Computed values

HSE06+D3(BJ) run on W2Mo2S7Se (P3m1), -0.75% biaxial strain in the (0001) plane (remark: without LO-TO splitting) finished: highest optical phonon frequency at Γ = 505 1/cm
GGA-PBEsol run on AsCa2NaRbSb (P4mm, #99) (remark: without LO-TO splitting) finished: highest optical phonon frequency at Γ = 216 1/cm
HSE06 run on Au4CdSc (F-43m, #216) finished: lowest ω_opt(Γ) (< 0 if imaginary) = -40.41 1/cm
r²SCAN run on Ba7O8Sr (P-6m2, #187) finished: lattice thermal conductivity at 300 K, averaged over x, y and z = 2.769 W/(m·K), lattice contribution to the thermal conductivity normal to the c axis at 300 K = 2.500 W/(m·K), κL,c(300 K) = 3.306 W/(m·K), κl,avg (300 K, no isotope scattering) = 2.773 W/(m·K)
LDA run on HfS2SnTe2 (P3m1, #156) finished: electronic DOS in a window of about ±0.2 eV centered on the Fermi energy = 0.548 states/eV per atom
GGA-PBEsol run on Ga4MnRe3Si4 (I4mm, #107), ε_[110] = -1.5%, uniaxial finished: lowest ω_opt(Γ) (< 0 if imaginary) = 107.3 1/cm
GGA-PBEsol run on Mo2TaTi2 (R-3m, #166) finished: calculated bandgap = 0.0 eV
LDA run on HfRuRhIn (F-43m) finished: electronic DOS in a window of about ±0.2 eV centered on the Fermi energy = 0.115 states/eV per atom